Task: estimate the r2SCAN+rVV10 result for a rearranged form of fluorinated monoclinic HfO2(-111), with F, after replacing 2.3 O per nm² by 2 F each (1.31 nm² cell) (remark: a rebuilt layer, which a real surface needn't reach; from a provisional projection).
Answer: average F–Hf ICOHP of added F bonded to 2 Hf -4.10 eV and ICOBI_avg (F–Hf) for added F with 2 F–Hf bonds 0.42